the magnesium zinc oxide MgZn2O3 in P3m1, No. 156 was studied in DFT (PBEsol), where its formation energy equals -1.89 eV/atom. Within DFT (r2SCAN), BiSb3S6 in C2/c (remark: doubtful: it includes the strain energy of another functional's geometry) is found to have a formation energy of -0.01 eV/atom. the Ni-Cu compound NiCu2 in P-3m1, No. 164 was studied in hybrid DFT (HSE06) (remark: doubtful: it includes the strain energy of another functional's geometry), where its formation energy equals 0.08 eV/atom. Within DFT (r2SCAN), In4Al3N2P5 in R3m, No. 160 is found to have a formation energy of -0.36 eV/atom. Within DFT (PBEsol), Cs2H2Te in C2/c, No. 15 is found to have a formation energy of -0.64 eV/atom. Within DFT (PBEsol), the Al-Cu compound Al3Cu7 in Cm, No. 8 is found to have a formation energy of -0.12 eV/atom. La4Y2Ge3Se3 in C2/m, No. 12 was studied in PET-OMat-S (machine-learned potential), where its formation energy equals -1.42 eV/atom. Within PET-OMat-S (machine-learned potential), A15 V3Pd in Pm-3n is found to have a formation energy of -0.12 eV/atom. Within WC, Mg5ZnS4Te2 in P3m1 is found to have a formation energy of -1.07 eV/atom. the yttrium scandium indium nitride YScIn2N4 in R3m, No. 160 was studied in MACE-MPA-0 (machine-learned potential), where its formation energy equals -0.75 eV/atom. Within vdW-DF-C09, the lead zinc selenide Pb3ZnSe4 in P-43m, No. 215 is found to have a formation energy of -0.32 eV/atom. Ru4Ni5Pt in Amm2 was studied in DFT (PBEsol), where its formation energy equals 0.10 eV/atom. Within DFT (PBEsol), Fe3PdTe8 in C2/m is found to have a formation energy of -0.17 eV/atom. GeSSe in I212121, No. 24 was studied in PET-OMAD-S (machine-learned potential), where its formation energy equals -0.28 eV/atom. CdAlInS2Te2 in C2 was studied in DFT (r2SCAN), where its formation energy equals -0.74 eV/atom. Within DFT (PBEsol), ZrTa3Si2 in Fmm2 is found to have a formation energy of -0.64 eV/atom.